According to vdW-DF-C09, the (11-20) surface plane of Cd1 Pb1 S1 Se1 (R3m, rhombohedral) (8.2 Å film) has a conduction band minimum below the vacuum level of 3.65 eV.
At the PBE level, the (0001) surface plane of rhombohedral indium sesquioxide (7.4 Å film) shows a conduction band minimum below the vacuum level of 5.01 eV. Measurements on In2O3 (Ia-3) find an electron affinity of 4.45 eV.
At the PBEsol level, the (100) surface of InI (Cmcm) (4.7 Å film) shows a conduction band minimum below the vacuum level of 3.55 eV.
According to LDA, the (10-10) surface plane of h-BN-type magnesium monoxide (9.1 Å film) has a conduction band minimum below the vacuum level of 2.54 eV. Measurements on MgO (rocksalt, Fm-3m) find an electron affinity of 0.85 eV (300 K).
At the revPBE level, a free-standing 2D crystal of S5 Se1 Sn3 (remark: doubtful) shows a conduction band minimum below the vacuum level of 5.06 eV.
At the PBE level, the (10-10) surface of 2H-SiC (P63mc) (10.7 Å film, hydrogen-capped) shows a conduction band minimum below the vacuum level of 2.23 eV.
According to PBE0@PBE, the (110) surface plane of silicon(IV) selenide (I-42d, tetragonal) (12.1 Å film) has a conduction band minimum below the vacuum level of 3.55 eV.
At the WC level, the (0001) surface of InGaO3 (R-3) (19.1 Å film) shows a conduction band minimum below the vacuum level of 4.72 eV.